Crystal  Symmetry  Method  Density of states within about 0.4 eV of the Fermi level [states/eV per atom]
Sn₃Ti₅  #193  optB86b-vdW  0.965